Sr4GaAl3 (space group Pmm2)
functional: DFT-r2SCAN
remark: metallic, and in good metals electrons carry most of the heat
bulk/shear modulus ratio: 1.76
longitudinal sound velocity vL: 4.15 km s⁻¹
transverse elastic wave velocity vt: 2.36 km s⁻¹
Debye sound velocity vD: 2.63 km s⁻¹
Debye temperature TD: 243 K
minimum phonon thermal conductivity: 0.48 W m⁻¹ K⁻¹

Ba2CuGa2 (space group C2/m)
functional: DFT-r2SCAN
interband imaginary permittivity ε″ at 0.5 eV: 60
interband imaginary permittivity ε″ at 0.75 eV: 37
interband imaginary permittivity ε″ at 1 eV: 27
interband imaginary permittivity ε″ at 1.25 eV: 21
interband imaginary permittivity ε″ at 1.5 eV: 17
interband imaginary permittivity ε″ at 2 eV: 13